Computed values

| formula | symmetry | system | theory | remark | result |
|---|---|---|---|---|---|
| parallel-aligned GaSe homobilayer with AbbA-BccB stacking order | - | site order bottom to top, uppercase = anion, symmetric double-gate doping, Tel = 300 K, fixed ions | rev-vdW-DF2 with spin-orbit coupling | not checked against measurements | carrier density in layer 1 from the bottom normalized to the total of 3×10¹³ holes/cm² 0.49; carrier density in layer 2 from the bottom normalized to the total of 3×10¹³ holes/cm² 0.51; carrier density in layer 1 from the bottom normalized to the total of 1×10¹³ holes/cm² 0.49; carrier density in layer 2 from the bottom normalized to the total of 1×10¹³ holes/cm² 0.51; carrier density in layer 1 from the bottom normalized to the total of 0.3×10¹³ holes/cm² 0.49; carrier density in layer 2 from the bottom normalized to the total of 0.3×10¹³ holes/cm² 0.51 |
| SiF(CH3)3(ads) → SiF(CH3)2(ads) + CH3(ads) on Mo(110) | - | - | harmonic transition-state theory on RPBE//rev-vdW-DF2 | a lower path, on which other bonds change too, may exist | log10 of the reverse rate coefficient in s⁻¹ per surface site at 300 °C, for unit coverages of the reacting species -5.0; base-10 logarithm of the reactive sticking coefficient at 300 °C -20.2 |
| SiCl2F2* ⟶ SiClF2* + Cl* at the Si-terminated (011) facet of IrSi (lattice constants b < a < c) | - | - | harmonic transition-state theory on r²SCAN+rVV10//rev-vdW-DF2 | the same calculation in rev-vdW-DF2 missed its lab check on barriers | 200 °C forward rate constant, log10(k/s⁻¹) 5.0; 300 °C forward rate constant, log10(k/s⁻¹) 6.2; 400 °C forward rate constant, log10(k/s⁻¹) 7.1; log10 of the reverse rate coefficient in s⁻¹ per surface site at 300 °C, for unit coverages of the reacting species -9.6; base-10 logarithm of the reactive sticking coefficient at 300 °C -6.1 |
| amorphous InGaZnO4 | - | Ga atom (bonded to 4 O at 1.81 to 1.90 Å) (the lower in coupling of 2 such), pristine structure from quench run 5 | r2SCAN | such values missed their lab check; a learned potential made the glass | ⁷¹Ga quadrupole coupling C_Q (eQV_zz/h) -13.4 MHz; ηQ 0.60 |
| the gas-phase oxidative addition Rh(EtCp)(CO) + H2 → RhH2(EtCp)(CO) | - | - | PBE0-D3(BJ)//ωB97X-D3(BJ) | the same calculation in ωB97M-V missed its lab check on transition metals' reaction enthalpies | H(products) − H(reactants) at 298 K -155.8 kJ/mol |
| NiSi | Pnma | 0.2 at.% excess Ni | PBEsol + transition-state theory with r²SCAN vibrations | the same calculation in r2SCAN missed its lab check on diffusion in compounds; a lower path may exist | Ea(Df.u., ∥ b, 300 °C) for net transport of whole formula units, non-tracer 1.56 eV; log10 of the mass-transport (not tracer) diffusion coefficient of whole formula units in cm²/s at 100 °C along the b axis -26.9; log10 of the mass-transport (not tracer) diffusion coefficient of whole formula units in cm²/s at 300 °C along the b axis -19.3; log10 of the mass-transport (not tracer) diffusion coefficient of whole formula units in cm²/s at 400 °C along the b axis -17.2 |
| alpha-MoCl2 | - | - | optB88-vdW//rev-vdW-DF2 | not checked against measurements | harmonic ΔG of formation from Mo(s) + Cl2(g) at 200 °C and 1 bar Cl2 -0.858 eV atom⁻¹; harmonic ΔG of formation from Mo(s) + Cl2(g) at 300 °C and 1 bar Cl2 -0.804 eV atom⁻¹; harmonic ΔG of formation from Mo(s) + Cl2(g) at 400 °C and 1 bar Cl2 -0.750 eV atom⁻¹ |
| freestanding polar orthorhombic (Pmn2_1) HfO2 (110) slab with 5 cation layers | - | Miller indices referred to a 3.4 × 5.1 × 3.8 Å cell, 2 H2O adsorbed per 47 Å² surface cell on each side | PBEsol on r²SCAN+rVV10 geometries | not checked against measurements; sensitive to the arrangement of H | unsigned vacuum potential jump ΔV_vac between opposite faces 0.03 eV |
| orthorhombic TiSi2 | Cmcm | P substituting for Ti in an off-center position | RPBE + defect scattering theory | not checked against measurements | orientationally averaged specific residual resistivity (dilute limit) 38.9 μΩ cm per at.% |
| Cl-covered Si(001)-2×1, strained by −3.0% in its plane | - | reaction GeH4(g) + Cl* → H* + GeH3Cl(g) (exchange with a surface group; the two bonds swap partners) at a surface Si atom, 2.22 nm² cell | r²SCAN+rVV10 | not checked against measurements | barrier height referenced to the adsorbed state 1.77 eV; TS energy vs. separated reactants 1.63 eV; activation energy of the reverse reaction starting from the adsorbed products 1.16 eV |
| free pair of neutral bismuth atoms | - | lowest state found, referenced to the free atoms | scalar-relativistic PBE0 | not checked against measurements | pair interaction energy at an interatomic distance of 1 Å 466.9 eV; pair interaction energy at an interatomic distance of 1.1 Å 298.9 eV |
| silicon-terminated (110) surface of C49 ZrSi2, flat and clean | - | surface termination: first layer 0.37 Å above second layer ((Si)), primitive in-plane cell | r²SCAN + Boltzmann transport | this method missed its lab check on pure metals | 1 − p, with p the Fuchs specularity parameter (0 for specular reflection) 0.692; excess resistivity × film thickness per surface, thick-film limit, mean over current directions 39.34 μΩ cm nm; Δρ·d per surface, thick-film limit, I ∥ [001] 25.96 μΩ cm nm; Δρ·d per surface, thick-film limit, I ∥ [1-10] 52.69 μΩ cm nm; diffuse fraction (1 − p) for the unrelaxed atomic positions, 0 for mirror-like reflection 0.677; dρ/d(1/t) per surface in the thick-film limit for specularity parameter p = 0 56.89 μΩ cm nm |
| unsupported 6-cation-layer Hf0.5Zr0.5O2 (010) slab cleaved from the monoclinic P21/c phase | - | alternating Hf and Zr planes, 1 NH3 adsorbed per 27 Å² cell on each surface | r²SCAN+rVV10 | not checked against measurements; sensitive to the arrangement of H | mean bond length of OH with 2 nearest-neighbour cations at the face of lower vacuum energy 2.16 Å; atoms-in-molecules (AIM) charge averaged over OH species bonded to 2 cations on the face with the lower-lying vacuum level -0.70 e |
| monoclinic Ga2O3 | - | nickel in an interstitial position (Ni_i), atoms exchanged with reservoirs of the pure elements | HSE06 | a lower state may be missing; a hybrid suits this metal reservoir poorly; not checked against measurements | formation energy at the VBM for charge state 0 3.18 eV |
| [CrF4]2- in aqueous media | - | square planar, quintet | B3LYP-D4/C-PCM with no outer waters | - | vibrational ZPE 15.5 kJ/mol; harmonic frequency of the symmetric chromium–ligand stretching mode 421 1/cm; Cr coordination number 4 |
| hydroxylated α-Al2O3(0001) surface with 15.3 bridging OH groups per nm² | - | band of the bend of OH bonded to two Al (the highest in wavenumber of 3 such; 3 modes per cell) at the reacting site before the step O-H* + SiMe3(NMe2) → O-SiMe3* + HNMe2, cell area 1.4 nm² | PBEsol | not checked against measurements | per-cell infrared absorption intensity for light polarized normal to the surface 26 km/mol |
| Si-doped zinc-blende GaN (12.5% of cation sites) with 4.17% compensating cation vacancies | - | stress-free, Ga40Si6N48 SQS supercell, one configuration | r2SCAN | not checked against measurements | a lattice parameter 4.453 Å |
| hydroxylated m-ZrO2(-111), bridging OH coverage 4.5 nm⁻² | - | reaction O-H* + Hf(MeCp)2Me(OMe) → O-Hf(MeCp)2(OMe)* + CH4 (Hf(MeCp)2Me(OMe) = methoxo(methyl)bis(methylcyclopentadienyl)hafnium), 1.33 nm² supercell | HSE06-D3(BJ)//r²SCAN+rVV10 | not checked against measurements; other bonds change too | final-state energy with products adsorbed, relative to reactants at infinite separation -3.59 eV; reaction energy between isolated reactants and isolated products -3.36 eV; desorption energy of the gaseous by-product 0.23 eV |
| the reaction SiHCl3* → SiHCl2* + Cl* on Rh(211) | - | - | RPBE//rev-vdW-DF2 | not checked against measurements | ΔEr (each adsorbed species calculated separately) -1.77 eV |
| a-Si4O5N2 | - | reaction Si-O + H2O → Si-OH + H-O of one molecule with one Si-O bond, attack at the Si of one SiO4 unit, 1.62 Å bond taken as typical, leaving O shared by 2 Si with a bridging angle of 128° | rev-vdW-DF2 on r²SCAN+rVV10 geometries | barely checked against measurements; a learned potential made the glass; probably about 0.2 eV too low, to judge by coupled cluster on molecules; the highest of 2 saddles | barrier height ΔE‡ relative to the infinitely separated molecule and glass 1.66 eV; barrier to reaction from the molecule's energetically most favourable state beside the bond 2.03 eV |
| a-InGaZnO (In:Ga:Zn = 5:1:3) | - | O atom (bonded to 3 In and 1 Zn; 3.27 Å from the defect) at interstitial H (charge -1; as H on metal; nearest metals Zn at 1.7 Å, In at 2.0 Å, In at 3.0 Å, Zn at 3.1 Å and In at 3.5 Å) | r2SCAN | such values missed their lab check; a learned potential made the glass; usually not the lowest form at this charge | nuclear quadrupole coupling constant C_Q of ¹⁷O 3.42 MHz; ηQ 0.32 |
| gas-phase ligand exchange Ru(C2H5)Cp(CO)2 + SiH2Cl2 → RuHCp(CO)2 + SiHCl2CH2CH3 | - | - | transition-state theory with Eckart tunneling on ωB97M-V//ωB97X-D3(BJ) | not checked against measurements; part of the path wasn't followed, so the barrier may be higher | high-pressure-limit log₁₀(reaction efficiency per collision) at 100 °C -30.6; high-pressure-limit log₁₀(reaction efficiency per collision) at 200 °C -25.5; high-pressure-limit log₁₀(reaction efficiency per collision) at 300 °C -22.1; high-pressure-limit log₁₀(reaction efficiency per collision) at 400 °C -19.7 |
| interstitial H near the interface of HfO2/SiO2 on Si0.75Ge0.25(001) strained to Si | - | 0.4 Å into the Si0.75Ge0.25 from interface 4, the lower (001) face of Si0.75Ge0.25 against SiO2, bonded to 2 Si at charge +1, bonded to 1 Si at charge -1 | TASK | one site in one model; the same calculation in HSE06 missed its lab check | U_eff = E(q+1) + E(q−1) − 2E(q) at q = 0 -0.59 eV |
| vacant O site with 2 N occupying 2 adjacent O sites, near the amorphous HfO2/amorphous InGaZn4O7 interface | - | 0.2 angstroms inside the HfO2 (amorphous) from interface 1 | HSE06 | one site in one model; the defect moves or rebonds away from this site | net spin polarization N↑ − N↓ in charge state +2 0.00 μ_B |
| gaseous InH2(tBu) | - | name: (tert-butyl)dihydridoindium | binary-encounter-Bethe (BEB) theory on Hartree-Fock orbitals with an ωB97M-V threshold | not checked against measurements | total ionisation cross section σ_ion for 10 eV electrons 0.295 Å²; total ionisation cross section σ_ion for 12 eV electrons 0.872 Å²; total ionisation cross section σ_ion for 15 eV electrons 2.32 Å²; total ionisation cross section σ_ion for 20 eV electrons 5.78 Å²; total ionisation cross section σ_ion for 30 eV electrons 10.7 Å²; total ionisation cross section σ_ion for 50 eV electrons 14.8 Å² |
| the reaction SiCl* → Cl* + Si* on Mo/Si-terminated tetragonal MoSi2(110) | - | - | r²SCAN+rVV10//rev-vdW-DF2 | the same calculation in rev-vdW-DF2 missed its lab check; an earlier saddle may be higher | ETS − EIS, with the adsorbed reactant as initial state 0.18 eV |
| cubic Cu | Fm-3m | interstitial F atom at an intrinsic stacking fault (ISF) on (111) | r2SCAN | not checked against measurements | segregation energy at the lowest-energy site in the fault (negative = bound) -0.270 eV |
| gaseous Mo(NtBu) | - | name: (tert-butylimido)molybdenum | ωB97M-V//ωB97X-D3(BJ) | a ground state's spin is unsure | Eel(quintet) − Eel(triplet) 0.19 eV |
| a-InGaZnO (In:Ga:Zn = 3:2:1) | - | Zn atom (bonded to 5 O; 3.98 Å from the defect) at interstitial H (charge -1; as H on metal; nearest metals In at 1.7 Å, In at 2.0 Å, Ga at 2.6 Å, Ga at 2.7 Å and Ga at 3.5 Å) | HSE06 on r²SCAN geometries | such values missed their lab check; a learned potential made the glass; usually not the lowest form at this charge; the sign means little, as η is near 1 | ⁶⁷Zn C_Q -28.8 MHz |
| rhombohedral Sr3Au2 | R-3 | geometry optimized at the r²SCAN level | LAK | - | resistivity–mean free path product for transport along a, constant-λ approximation 40.5 ×10⁻¹⁶ Ω m²; resistivity–mean free path product for transport along c, constant-λ approximation 25.7 ×10⁻¹⁶ Ω m²; resistivity-mean free path product ρλ in the constant-λ approximation (from the orientationally averaged conductivity) 34.0 ×10⁻¹⁶ Ω m² |
| Ni3Si | Pm-3m | O trapped at a vacancy of Ni, O next to 1 Si and 2 Ni | r2SCAN | not checked against measurements | binding energy Eb between the vacancy and the O interstitial (zero-point vibrations omitted, positive if binding is favourable) 1.45 eV; interstitial O–vacancy binding energy including zero-point energy (positive = attractive) 1.48 eV |
| cubic Pt | Fm-3m | free-standing wire, 1.25 nm across and running along [100],, 32 atoms in one repeat length | PBEsol | not checked against measurements | E − E_bulk per atom at 0 K 0.736 eV atom⁻¹; excess energy per unit nominal surface area at 0 K 2.45 J m-2 |